DFT results

## gaseous AuI2⁺, triplet, cation of: gold diiodide
ωB97M-V//ωB97X-D3(BJ) results
remark: the singlet is spin-contaminated, so the true gap is probably about twice this; a ground state's spin is unsure
E(singlet) − E(triplet): 0.01 eV

## the gas-phase dissociation Ir(C5Me5)(C2H4) → Ir(C2H4) + C5Me5
r2SCAN-D4//ωB97X-D3(BJ) results
remark: not checked against measurements
D_0: 3.99 eV

## aqueous-phase reaction of SiH2(NH2)–NHSiH3 (hydrogen-rich nitride or polysilazane cluster model) with HF plus H3O⁺ that breaks the Si–N bond, reactants plus 3 explicit H2O, preformed etchant complex conc. 1 M, associative mechanism, alt. to lowest path found
ωB97M-V/SMD//B3LYP-D4 results
remark: this method missed its lab check; rough, as a constrained structure stands in for a saddle; ωB97M-V's Si-N barriers are far below those from measured etch rates
Gibbs free energy barrier at 25 °C (largest rise from the reactants or any preceding minimum): 16.6 kJ mol⁻¹

## amorphous In-Ga-Zn-O (In:Ga:Zn = 2:1:1), O atom (bonded to 4 In; 2.86 Å from the defect) at interstitial H (charge -1; as H on metal; nearest metals Ga at 1.9 Å, In at 2.0 Å, Zn at 2.5 Å, In at 3.0 Å and In at 3.1 Å)
HSE06 on r2SCAN geometries results
remark: such values missed their lab check; a learned potential made the glass; usually not the lowest form at this charge
C_Q(¹⁷O): 2.47 MHz

## oxygen interstitial near the heterointerface of an amorphous SiO2 film on amorphous InGaZnO4, 1.6 Å from interface 2 in a-SiO2, bonded to 2 O for q = +2 and to 2 Si for q = -2
TASK results
remark: one site in one model; not converged with the cell's size; its depth differs with its charge; the same calculation in HSE06 missed its lab check
effective correlation energy U_eff at charge state +1: 0.59 eV

## lone Si atom on a substrate-free monolayer of hexagonal BN with one vacant N site, the relaxed defect's two sides differ, and one is called the upper, where it lands from below
r2SCAN+rVV10 results
height above the sheet's mid-plane: -1.38 Å
Si Bader charge: 1.51 e
magnetic moment in the PAW sphere of Si: 0.28 μB
shortest guest–sheet Si–B distance: 1.95 Å
maximum atomic displacement Δr_max within the membrane: 1.08 Å
net magnetic moment: 1 μB

## amorphous In-Ga-Zn-O (In:Ga:Zn = 3:1:1), In atom (bonded to 5 O and 1 H; to 6 O without the defect; 1.92 Å from the defect) at interstitial H (charge -1; as H on metal; nearest metals In at 1.9 Å, In at 1.9 Å, Ga at 2.7 Å, Zn at 3.0 Å and Zn at 3.0 Å)
LAK on r2SCAN geometries results
remark: such values missed their lab check, which had only other elements; a learned potential made the glass; usually not the lowest form at this charge; includes a lasting rearrangement of the glass
¹¹⁵In quadrupole coupling C_Q (eQV_zz/h): -156 MHz

## Si dangling bond (backed by one Ge, one O and one Si) with added CH3 near the interface of HfO2/SiO2 on Si0.75Ge0.25(001) strained to Si, 0.6 Å below interface 1 on the Si0.75Ge0.25 side, top SiO2/Si0.75Ge0.25(001) interface
r²SCAN results
remark: one site in one model; the site was built around H, so may be tight; a lower structure may be missing; not checked against measurements
CH3 binding energy (positive = bound) vs. the free radical, charge state 0 before and after: 2.72 eV
binding energy (positive if bound) relative to a free CH3 radical (Fermi level at the VBM of Si0.75Ge0.25): 2.72 eV
binding energy (positive if bound) relative to a free CH3 radical (Fermi level at mid-gap of Si0.75Ge0.25): 2.72 eV
binding energy (positive if bound) relative to a free CH3 radical (Fermi level at the CBM of Si0.75Ge0.25): 2.72 eV